Zr3In2 (R-3m, no. 166) by r²SCAN-L => DOS near EF (about ±0.2 eV) 0.990 states/eV per atom
Li3La3Pd2PtSi3 (Imm2), on the lattice of Li3Sc3Pd2PtSi3 by LDA => computed energy gap 0.28 eV